| formula | space group | case | method | remark | result |
|---|---|---|---|---|---|
| Ag1 Al4 | I4/mmm | - | DFT-PBEsol | doubtful | density of states within about 0.2 eV of the Fermi level 0.328 states/eV per atom |
| Ba1 O6 Pd1 Se2 | C2/c | - | DFT-PBEsol | without LO-TO splitting | highest zone-center phonon frequency 827 cm-1 |
| Ba2 Co1 O3 | Immm | - | DFT-HSE06 | doubtful | calculated band gap 2.2 eV |
| Cu1 Ni2 Pb1 | I4/mmm | - | DFT-PBEsol | - | density of states within about 0.2 eV of the Fermi level 0.604 states/eV per atom; mean Fermi velocity 4.890 10⁵ m/s; shear modulus (Hill average) 38.84 GPa; Young's modulus (Hill average) 107.5 GPa; elastic constant C11 198.2 GPa; elastic constant C12 118.0 GPa |
| Al3 As2 Ga3 Sb4 | P3m1 | - | PET-OMat-S (machine-learned potential) | - | lowest optical phonon at the zone centre (negative if imaginary) 30.78 cm⁻¹; mean lattice thermal conductivity at 300 K 18.42 W/(m K); lattice thermal conductivity across the c axis at 300 K 20.85 W/(m K); lattice thermal conductivity along the c axis at 300 K 13.57 W/(m K); mean lattice thermal conductivity at 300 K with a single isotope of each element 18.68 W/(m K) |
| Al1 As4 In4 Sb1 | R3m | - | rev-vdW-DF2 | - | formation energy -0.2 eV/atom |
| C1 Ge3 Si2 | Imm2 | at 5 GPa | DFT (LDA) | - | lowest optical phonon at the zone centre (negative if imaginary) 91.49 cm⁻¹ |
| CoNi3Mn4 | Im-3m | - | PET-OMat-S (machine-learned potential) | - | transverse speed of sound in a polycrystal 2.920 km/s; elastic Debye temperature 422.8 K |